First-principles data

When In3Ga2P5 in Imm2 is calculated with HSEsol, the theoretical Eg^dir is 1.601 eV and the hole conductivity effective mass (directional harmonic mean) is 0.213 m_e. When Br2 O2 Pb4 S1(010) in C2/m, No. 12 (8.1 Å film) is calculated with r2SCAN meta-GGA, the surface formation energy is 0.35 J/m2. When a substitutional bismuth impurity at the antimony site in Ag1 Ba1 Sb1 Se3 in P2₁/m, No. 11 (1 in 4) is calculated with r2SCAN meta-GGA, the substitutional energy is -0.52 eV. When wurtz-stannite Cu₂CdSiS₄ is calculated with HSE06 hybrid DFT, the theoretical largest spacing between adjacent energy levels near the Fermi level is 2.366 eV and the theoretical energy separation between the highest filled and lowest empty states is 2.366 eV. When it is measured, the band gap is 2.45 eV (wurtz-stannite, 300 K, indirect). We ran DFT-LDA on the (010) surface of KCNS in Pbcm (6.6 Å film) and found that its ionization potential is 6.35 eV. When a neutral missing lanthanum atom in Al2 La1 Pt3 in Cmcm, No. 63 (24-atom cell) is calculated with HISS, the average DOS within approximately ±0.4 eV of the Fermi level is 0.302 states/eV per atom. We ran HISS on a neutral missing barium atom (next to 6 Ag and 1 Ga) in Ag3 Ba4 Ga1 in Pmm2, No. 25 (32-atom cell) and found that its average DOS within approximately ±0.4 eV of the Fermi level is 0.624 states/eV per atom. When a substitutional phosphorus impurity at the nitrogen site (next to 4 Sc and 2 Y) in Al1 N8 Sc5 Y2 in C2/m, No. 12 (1 in 16) is calculated with HSE06 hybrid DFT (remark: doubtful: it includes the strain energy of another functional's geometry), the substitutional energy is 3.32 eV. When Mo1 N1 Ti1 in I4₁md, No. 109 is calculated with WC, the formation energy from the elements is -1.09 eV per atom. We ran r2SCAN meta-GGA on a substitutional iron impurity at the palladium site (site 1 of 2) in Au3 Pd4 Y1 in Pmma, No. 51 (1 in 16) and found that its substitutional energy is 1.23 eV. We ran HSEsol on a substitutional tin impurity at the bismuth site in Bi2 Mn1 O8 Pd3 in P-1, No. 2 (1 in 4) and found that its total spin magnetic moment of the cell is 5 μB and its maximum site-projected spin moment is 2.802 μB. We ran GGA-PBEsol on Ag1 Al1 Co2 in P-6m2, No. 187 (remark: doubtful) and found that its maximum site-projected spin moment is 0.856 μB. We ran GGA-PBEsol on a neutral missing aluminum atom (12-fold site) in Al5 Ca2 Ga2 in P4/mmm, No. 123 (36-atom cell) and found that its average DOS within approximately ±0.4 eV of the Fermi level is 0.349 states/eV per atom. We ran HSE06 hybrid DFT on Mn4PAs3 in Pm and found that its theoretical E_gap is 0.00 eV. We ran DFT-LDA on a neutral missing chromium atom in a sheet of Br4 Cr1 Li1 (36-atom cell, from the pure elements) (remark: doubtful: it includes the strain energy of another functional's geometry) and found that its energy of formation is 4.12 eV. We ran r2SCAN meta-GGA on Sc2FeIr5B2 in P4/mbm and found that its average DOS within approximately ±0.4 eV of the Fermi level is 0.269 states/eV per atom, its spin polarization around the Fermi energy is 11.87 % and its maximum site-projected spin moment is 3.416 μB. When a substitutional gallium impurity at the aluminum site in Al2 Y3 Zn1 in P4/mmm, No. 123 (1 in 8) is calculated with BEEF-vdW, the average DOS within approximately ±0.4 eV of the Fermi level is 0.602 states/eV per atom. We ran HSE06 hybrid DFT on C3 Co1 N1 P2 Sr3 in Pm, No. 6 and found that its theoretical E_gap is 0.79 eV. When Mo6 Nb1 Ta2 W3 in Immm, No. 71 is calculated with GGA-PBEsol, the average volume per atom is 15.9 Å³ per atom. When C1 Hf3 N2 Nb1(100) in Imm2, No. 44 (11.1 Å film) is calculated with r2SCAN meta-GGA, the vacuum work function is 3.08 eV. We ran GGA-PBEsol on Ba1 Ni1 O2(100) in Cmcm, No. 63 (11.3 Å film) and found that its ionization potential is 2.91 eV. When the (110) surface of La5As4Bi in I4/mmm (12.4 Å film) is calculated with GGA-PBEsol, the surface formation energy is 0.59 J/m2. When a neutral Rb vacancy (site 3 of 3) in FrRb3Te2 in P-4m2 (24-atom cell, from the pure elements) is calculated with r2SCAN meta-GGA, the energy of formation is 2.86 eV. When Li2 Nb2 S1 Se3(11-20) in P3m1, No. 156 (6.9 Å film) is calculated with HSE06 hybrid DFT, the ionization potential is 4.24 eV.